Task: estimate the B3LYP-D4/C-PCM with no outer waters result for [In(C2H4NO2)3] (solvent: water) (distorted octahedral, singlet, ligand bound by 3 amine N and 3 carboxyl O; ligand, in any protonation state: glycinate).
Answer: highest harmonic wavenumber 3549 cm-1

Task: estimate the HISS result for one added water molecule (whole or as two hydroxyls) in amorphous In-Ga-Zn oxide (In:Ga:Zn = 1:1:2) (at a site beside a void where it rests at charge 0 as two hydroxyls, with O bonded to Zn at 2.06 Å, Zn at 2.08 Å, In at 2.18 Å, and O bonded to Ga at 1.90 Å, Zn at 2.07 Å, Fermi level at the conduction band minimum, against water vapour) (remark: a learned potential made the glass; not checked against measurements, and a related check on crystals missed; without dispersion; one site in one model).
Answer: formation energy (charge 0) -1.58 eV

Q: What does HSE06 ΔSCF on r²SCAN geometries give for Au on Ti's site in rutile TiO2 (space group P42/mnm) (charge -3, atom: O with 2 Ti at 1.86 Å and 1 Au at 2.09 Å, 2.1 Å from the defect) (remark: such values missed their lab check)?
A: The core-level O 1s binding-energy shift (relative to the perfect crystal) is 0.20 eV.

Q: What does r²SCAN+rVV10 give for the reaction F(g) → F(surface) on initially bare Ir(100), after adsorbing 27.2 F per nm² (1.18 nm² cell) (remark: this method missed its lab check; a rebuilt layer, which a real surface needn't reach)?
A: The mean reaction energy (from zero up to this coverage) is -3.17 eV.

Q: What does r²SCAN on HSE06 geometries give for Re on the Si site in α-quartz silicon(IV) oxide (space group P3_221) (charge +1, spin 1, about C2 symmetry, nucleus: Si with 4 O at 1.60 to 1.66 Å, 3.21 Å from the atom with the most spin, mean of 2 alike) (remark: the isotropic part lacks core polarization)?
A: The isotropic ²⁹Si hyperfine coupling a is -11.9 MHz and the axial ²⁹Si hyperfine coupling b (A∥ = a + 2b) is -1.26 MHz.

Q: What does transition-state theory on r²SCAN+rVV10 give for the reaction SiH3Cl(g) → SiH2Cl* + H* (dissociative adsorption; SiH2Cl goes to the Ge rest atom and H to the Ge adatom) at an adatom and the nearest rest atom (bare Ge and bare Ge) on bare Ge(111)-(2×2) surface with adatoms (periodic surface cell, 1.66 nm²) (remark: this method missed its lab check on barriers)?
A: The log10 of the rate of crossing the barrier in s⁻¹ (from the gas at 1 Torr, per free site, 300 °C) is -1.8, the log10 of the rate of crossing the barrier in s⁻¹ (from the gas at 1 Torr, per free site, 400 °C) is -1.3, the log10 of the rate of crossing the barrier in s⁻¹ (from the gas at 1 Torr, per free site, 500 °C) is -0.9, the log10 of the rate constant of crossing the barrier in s⁻¹ (from the adsorbed state, 300 °C) is 5.4, the log10 of the rate constant of crossing the barrier in s⁻¹ (from the adsorbed state, 400 °C) is 6.2 and the log10 of the rate constant of crossing the barrier in s⁻¹ (from the adsorbed state, 500 °C) is 6.8.

Task: estimate the rev-vdW-DF2 result for Sn_5 cluster on β-Si3N4(10-10) with 4.5 NH2 and 4.5 NH groups per nm² (lowest-energy isomer identified, without surface reaction) (remark: the same calculation in r2SCAN+rVV10 missed its lab check; the program warned about an electronic state).
Answer: binding energy per atom against free atoms (positive if bound) 2.74 eV

Task: estimate the CCSD(T)//ωB97X-D3(BJ) result for the vapor-phase ligand metathesis of WH3Cl3 with SiH4 giving WH4Cl2 and SiH3Cl (remark: not checked against measurements; its basis overbinds saddles with such heavy atoms, so the barrier is probably too low).
Answer: activation enthalpy at 298 K (from separated reactants, singlet path) 63.2 kJ/mol

Task: estimate the ωB97M-V on a saddle from the learned potential OrbMol-v2 result for the gas-phase oxidative addition WCp2 + HF → WHCp2F (remark: not checked against measurements; DFT didn't confirm this saddle; strong spin-orbit coupling is left out).
Answer: transition-state electronic energy relative to the separated reactants (singlet path) 35.2 kJ/mol

Task: estimate the HSE06 on r²SCAN geometries result for a Ga atom (bonded to 4 O; 3.10 Å from the defect) at interstitial H (charge -1; as a hydroxyl; nearest metals Zn at 2.4 Å, In at 2.7 Å, In at 3.1 Å, Ga at 3.1 Å and Ga at 3.2 Å) in amorphous In-Ga-Zn oxide (In:Ga:Zn = 4:1:1) (remark: such values missed their lab check; a learned potential made the glass; it may ionize in a larger cell; metals trap two of the electrons, and in HSE06 such forms are almost never as stable as charge +1; includes a lasting rearrangement of the glass).
Answer: quadrupole coupling C_Q of ⁷¹Ga 20.7 MHz

Task: estimate the LAK on r²SCAN geometries result for an O atom (bonded to 1 Ga and 2 Zn; 3.84 Å from the defect) at interstitial H (charge +1; as a hydroxyl; nearest metals Zn at 2.3 Å, Zn at 2.4 Å, Zn at 2.5 Å, Ga at 2.8 Å and Zn at 2.8 Å) in amorphous In-Ga-Zn-O (In:Ga:Zn = 1:3:6) (remark: such values missed their lab check; a learned potential made the glass).
Answer: quadrupole coupling C_Q of ¹⁷O -4.31 MHz

Q: What does ωB97M-V//ωB97X-D3(BJ) give for the gas-phase ion-pair formation e⁻ + LaCp2H → LaCp2⁺ + H⁻ + e⁻ (remark: not checked against measurements)?
A: The thermochemical threshold energy at 0 K is 6.78 eV.